Formula  Space group  Case  Theory  Electronic DOS in a window of about ±0.4 eV centered on the Fermi energy [states/eV per atom]
Hf6VAs2  P31m  -  LDA  0.771
PtRhRu2  P4mm  neutral Pt-on-Rh antisite, simulation box of 32 atoms  r2SCAN  1.024